PET-MAD-S 1.6 (machine-learned potential) run on InGa3N2Sb2 (space group R3m) finished: Hill shear modulus = 22.61 GPa, VRH Young's modulus = 61.41 GPa, single-crystal elastic constant C11 = 90.11 GPa, single-crystal elastic constant C12 = 59.35 GPa, single-crystal elastic constant C13 = 53.18 GPa, single-crystal elastic constant C33 = 149.3 GPa